Crystal	Symmetry	Theory	Shortest In–neighbor distance in the first coordination shell [Å]	First-shell In bond distance (max.) [Å]
InSc₆YN₈	No. 12	r²SCAN	2.259	2.383
In5GaAl2N2P6	Cm	r²SCAN	2.168	2.567
AlGa₂In₄As₇	No. 5	HSE	2.627	2.636
ordered CuInS₁.₅Te₀.₅	No. 5	HSE	2.490	2.747
InLaCa₂S₄	No. 10	r²SCAN	3.031	3.097
Pt4Al5In	Cm	r²SCAN	2.621	3.155